## ordered LiGa0.5Al0.5Te2 in I-4, no. 82, point defect Li_Ga[0], pure-element reservoirs, 32-atom supercell
GGA-PBE results
defect formation energy: 1.32 eV

## Tl3AsSeS2 in Cm, no. 8
PET-MAD-S 1.6 (machine-learned potential) results
elastic Debye temperature θD: 109.5 K

## Pt3Ge(010) surface in C2/m, no. 12, thickness t = 11.7 Å
GGA-PBEsol results
density of states within about 0.2 eV of the Fermi energy: 0.614 states/eV per atom

## ordered Ge0.75Sn0.25(110) surface in C2/m, no. 12, film thickness: 4.0 Å, termination: H
GGA-PBEsol results
surface energy referenced to the bulk and molecular H2: 0.392 J/m²

## La4S5O(010) surface in Cm, no. 8, thickness t = 8.6 Å
GGA-PBE results
γ_surf: 0.57 J/m²

## HfSSe in P3m1, no. 156, 2D sheet, number of layers: 5
PBE+D3(BJ) results
ionization potential (IP): 5.69 eV

## ordered Sc0.5In0.5N in R-3m, no. 166, point defect Va_N[0] (next to 6 In), calculated in a cell of 32 atoms
WC results
computed energy gap between occupied and unoccupied states: 0.000 eV

## ordered Ge1.5Si1.5C in R3m, no. 160, point defect Va_Ge[0] (next to 1 C), calculated in a cell of 32 atoms
GGA-PBEsol results
max. displacement of host atoms: 0.559 angstrom

## 3R-niobium diselenide, 2D sheet, number of layers: 2
rev-vdW-DF2 results
remark: doubtful: the k-mesh, or the interpolation on it, may be too coarse
density of states within about 0.2 eV of the Fermi energy: 0.913 states/eV per atom

## Ga5Mo2 in P4/mbm, no. 127
GGA-PBEsol results
remark: doubtful: it includes the strain energy of another functional's geometry
formation energy per atom: -0.13 eV atom⁻¹

## AlSc3YN5 in Cm, no. 8
r²SCAN results
cell parameter a: 10.59 angstrom
b lattice parameter: 3.197 angstrom
c-axis lattice parameter: 7.840 angstrom

## NbScC2 in R-3m, no. 166
GGA-PBEsol results
mean atomic volume: 11.5 Å^3/atom

## Sn3Si5 in R3m, under +1.6% of biaxial strain in the (0001) plane
LDA results
density of states within about 0.4 eV of the Fermi energy: 0.072 states/eV per atom

## ordered Sc0.75In0.25N(010) surface in C2/m, no. 12, thickness t = 8.0 Å
GGA-PBEsol results
γ_surf: 2.61 J/m²

## ordered In0.5Al0.5P0.5Sb0.5 in R3m, no. 160, point defect In_Al[0], calculated in a cell of 28 atoms
LDA results
mean outward relaxation of the nearest neighbours around the defect: 0.138 angstrom
max. displacement of host atoms: 0.158 angstrom

## PbSnPCl in P2/m, no. 10
GGA-PBEsol results
volumetric mass density: 6.257 g/cm3
average nearest-neighbor distance: 2.871 angstrom
cell parameter a: 7.128 angstrom
b lattice parameter: 4.143 angstrom
c-axis lattice parameter: 7.448 angstrom
angle between the a and c axes of the conventional cell: 108.8 deg

## rhombohedral indium oxide(0001) surface, thickness t = 7.4 Å
revPBE results
electron affinity χ: 4.62 eV
lab value: In2O3 (Ia-3): electron affinity = 4.45 eV

## Mg8S4Se3Te in P3m1, neutral S interstitial, 48-atom cell, from the pure elements
r²SCAN results
defect formation energy: 0.94 eV

## rock-salt tantalum carbide(001) surface in Fm-3m, no. 225, thickness t = 4.5 Å
r²SCAN results
γ_surf: 1.81 J/m²
lab value: TaC (phase not stated): mean surface energy = 1.29 J/m² (1373 K)

## antiperovskite InSc3N, point defect Pb_In, Pb doping level: 25%
GGA-PBE results
cell parameter a: 4.474 angstrom
mean dopant–neighbour distance over the 12 closest atoms: 3.180 angstrom
atomic volume change ΔΩ/Ω0: 0.267 %

## ordered Mg0.5Zn0.5O in Pmmn, no. 59, point defect Na_Mg (site 2 of 2), Na doping level: 12.5%
r²SCAN results
M_tot per cell: 1.001 μB
largest local magnetic moment (spin contribution): 0.082 μB

## FeCrAs(001) surface in P4/nmm, no. 129, thickness t = 11.7 Å
GGA-PBEsol results
remark: doubtful
density of states within about 0.2 eV of the Fermi energy: 0.844 states/eV per atom
spin polarization near the Fermi level: 26.97 %
largest local magnetic moment (spin contribution): 2.247 μB

## ordered W0.5Mo0.5N in Pmn2_1, no. 31
GGA-PBEsol results
density of states within about 0.4 eV of the Fermi energy: 0.363 states/eV per atom

## BeTe in F-43m, (110) surface, 17.8 Å film
HSE06@PBE results
computed band gap: 2.23 eV
lab value: bulk BeTe (F-43m): band gap = 2.8 eV